PuNaRb2OF5 [I4mm, no. 107] by r2SCAN => site moments (Pu) 3.27 μB, site moments (O) -0.10 μB
CoIr2Te6 [C2/m] by r2SCAN => site moments (Co) 0.90 μB
RhAgF6 [P-1, no. 2] by r2SCAN => site moments (Ag) 0.46 μB, site moments (Rh) 0.69 μB
PtCo8Zr3 [R3m, no. 160] by r2SCAN => site moments (Pt) 0.15 μB
Li5Ce3S8 [R-3m] by r2SCAN => site moments (Ce) 0.39 μB
GaCr4C2As [P-6m2, no. 187] by r2SCAN => site moments (Ga) 0.10 μB, site moments (As) -0.13 μB
UIn3Br6 [P21/c, no. 14] by r²SCAN+U => site moments (U) 2.78 μB
RuRb2CsF6 [Pmmn, no. 59] by r2SCAN => site moments (Ru) 0.65 μB
UAc2KS6 [R3, no. 146] by r²SCAN+rVV10 => site moments (U) 1.19 μB
ordered Sc3In0.5Al0.5 [P4/mmm, no. 123] by r2SCAN => site moments (In) -0.07 μB, site moments (Al) -0.06 μB
NpRb2Si3O9 [P63/m, no. 176] by r2SCAN => site moments (Np) 2.61 μB
Sc3CrGa3Ge2 [P-62m] by r2SCAN => site moments (Sc) 0.00 μB
quaternary Heusler MnFeNiGa [F-43m] by r2SCAN => site moments (Fe) 2.12 μB, site moments (Ni) 0.41 μB
Zn8Zr3Y [P3m1, no. 156] by r2SCAN => site moments (Y) 0.34 μB
VY2O5 [C2/c, no. 15] by r²SCAN+U => site moments (V) 0.71 μB
Fe4OF7 [Cm, no. 8] by r²SCAN+U => site moments (O) -0.17 μB